crystal & symmetry & case & theory & remark & result \\
\hline
Zr2Ni4ZnAl & P-3m1 & (10-10) surface, 7.0 Å film & LDA & - & density of states within about 0.2 eV of the Fermi energy 0.689 states/eV per atom \\
AgAuScY & - & (110)-oriented film, thickness ~10 Å, Mg replacing the outermost Ag atoms & r2SCAN & - & density of states within about 0.2 eV of the Fermi energy 0.852 states/eV per atom \\
Zr$_2$Hf & P6/mmm & - & HSE12s+SOC & - & density of states within about 0.2 eV of the Fermi energy 0.569 states/eV per atom; average Fermi velocity 3.791 10⁵ m/s \\
Ir$_3$W & Pmmn & - & BEEF-vdW & - & density of states within about 0.2 eV of the Fermi energy 0.625 states/eV per atom \\
V2CrCo & P4/mmm & - & r2SCAN & doubtful & density of states within about 0.2 eV of the Fermi energy 0.810 states/eV per atom; average Fermi velocity 2.454 10⁵ m/s; spin polarisation near the Fermi level 76.65 %; largest on-site spin moment 1.257 Bohr magnetons \\
BaNiGa2 & Cmcm & - & PBEsol & - & density of states within about 0.2 eV of the Fermi energy 0.596 states/eV per atom \\
Ga$_4$Rh & P-42$_1$c & (001) slab, 9.7 Å thin film & r2SCAN & doubtful & density of states within about 0.2 eV of the Fermi energy 0.248 states/eV per atom \\
Ca2AlF8 & C2/m & (100) surface, 13.1 Å film & LDA & - & density of states within about 0.2 eV of the Fermi energy 0.898 states/eV per atom \\